formula; case; functional; remark; result
reaction Ir(CH₂CHCH₂)(CO)₃* + O* → Ir(CH₂CHCH₂)(CO)₂* + CO₂* on Ir(211) precovered with 7.7 O per nm²; surface cell area 1.82 nm²; harmonic transition-state theory on optB88-vdW//rev-vdW-DF2; "the same calculation in rev-vdW-DF2 missed its lab check on clean surfaces' barriers; an adsorbed state may be short-lived; it may split as it lands; the barrier may be too high, as the path starts above the reactants' lowest state; a lower path, on which other bonds change too, may exist; may be too fast, as any rise to the separated fragments isn't counted"; "log10 k_fwd (s⁻¹ per site, unit coverages) at 200 °C -1.3; log10 k_fwd (s⁻¹ per site, unit coverages) at 300 °C 1.0; log10 k_fwd (s⁻¹ per site, unit coverages) at 400 °C 2.7"
HCHO* → CH₂* + O* on Rh(111) already carrying 3.0 × 10¹⁴ PF₃/cm²; surface cell area 1.01 nm²; harmonic transition-state theory on rev-vdW-DF2; this method missed its lab check on clean surfaces' barriers; "base-10 logarithm of the forward reaction rate constant in s⁻¹ at 200 °C 2.3; base-10 logarithm of the forward reaction rate constant in s⁻¹ at 300 °C 4.2; base-10 logarithm of the forward reaction rate constant in s⁻¹ at 400 °C 5.6; base-10 logarithm of the per-site reverse rate constant in s⁻¹ at 300 °C and unit coverages 1.1"
the reaction Ru(cyclo[CH2CHCHCHCHCH])(cymene)* → Ru(cymene)* + cyclo[CH2CHCHCHCHCH]* on Ru(0001); cymene: p-cymene; harmonic transition-state theory on RPBE//rev-vdW-DF2; "an adsorbate's ring lies on the surface, and has nearly left its metal; the barrier may be far too high, as the path may not begin at the reactant's lowest pose; no saddle, as the path falls straight to the products"; "base-10 logarithm of the forward reaction rate constant in s⁻¹ at 200 °C 10.8; base-10 logarithm of the forward reaction rate constant in s⁻¹ at 300 °C 11.3; base-10 logarithm of the forward reaction rate constant in s⁻¹ at 400 °C 11.6"
surface reaction TiF₄* + SiI₃* → TiF₃* + SiFI₃* on an Si-terminated (021) slab of C49-TiSi₂ (axes a < c < b); -; harmonic transition-state theory on rev-vdW-DF2; "this method missed its lab check on barriers; the surface itself rearranges; an adsorbate has partly split; further bonds break past the saddle"; "log10 k_fwd (s⁻¹ per site, unit coverages) at 200 °C 6.1; log10 k_fwd (s⁻¹ per site, unit coverages) at 300 °C 7.2; log10 k_fwd (s⁻¹ per site, unit coverages) at 400 °C 8.0"